Computed values

Q: What does DFT-PBEsol give for Al2Se3 (Pna21, no. 33)?
A: The threshold energy for strong absorption (10 per micrometer) is 2.316 eV, the power reflection coefficient at 589 nm is 31.49 %, the real part of the complex refractive index at 589 nm is 3.515, the k at 589 nm is 0.371, the real part of the complex refractive index at 193 nm is 2.040 and the k at 193 nm is 2.451.

Q: What does r2SCAN+D3(BJ) give for Ti2N2Te (P-3m1, no. 164)?
A: The density of states within about 0.2 eV of the Fermi energy is 0.276 states/eV per atom.

Q: What does DFT-PBEsol give for Mo6Co7 (R-3m) (at 1.5 GPa)?
A: The density of states within about 0.4 eV of the Fermi energy is 1.174 states/eV per atom, the DOS spin polarization near E_F is -5.06 % and the max. atomic spin moment m_s is 0.961 Bohr magnetons.

Task: estimate the PET-OMat-S (machine-learned potential) result for Ta2V4FeIr (Pm, no. 6).
Answer: mean atomic volume 14.5 A^3/atom

Task: estimate the DFT-PBEsol result for W4CoP (P4/mcc).
Answer: mean atomic volume 13.8 A^3/atom

Task: estimate the DFT (LDA) result for Ba3CaRu2S9 (P-3m1, no. 164).
Answer: heat of formation -1.32 eV per atom

Q: What does DFT-PBEsol give for CdPd2Ag (Fm-3m)?
A: The heat of formation is -0.26 eV per atom.

Task: estimate the HISS result for LaAuTe2 (R-3m).
Answer: calculated E_gap 1.75 eV

Q: What does DFT (r2SCAN) give for TaCrIr6 (P4/mmm, no. 123)?
A: The density of states within about 0.2 eV of the Fermi energy is 0.616 states/eV per atom, the DOS spin polarization near E_F is 35.15 %, the max. atomic spin moment m_s is 2.477 Bohr magnetons and the local orbital moment on the most magnetic species is 0.027 Bohr magnetons.

Task: estimate the r2SCAN+rVV10 result for Sc5Ge3 (P63/mcm, no. 193) (+2.4% uniaxial deformation along [1-100]).
Answer: density of states within about 0.4 eV of the Fermi energy 0.591 states/eV per atom, strain-induced change in total energy 6.709 meV atom⁻¹ and uniaxial stress σ (positive in tension) 4.439 GPa

Q: What does rMS-RPBEl give for Ta3NbC4 (Fmm2) (on the lattice of NbW3C4)?
A: The calculated E_gap is 0.00 eV.

Task: estimate the r2SCAN+rVV10 result for Nb2WVS8 (Cmmm, no. 65).
Answer: mean atomic volume 19.3 A^3/atom